| formula | space group | case | method | result |
|---|---|---|---|---|
| monoclinic TaMoAs2I2 | Cm | -1% uniaxial strain along [010] | PBE+D3(BJ) | maximum distance from Mo to its first-shell neighbors 2.777 Å; strain averaged over the two transverse directions 0.174 % |
| Sr2ZrHfO6 | I4/m | +3% biaxial strain in the (110) plane | DFT (PBEsol) | computed min. direct gap 3.645 eV |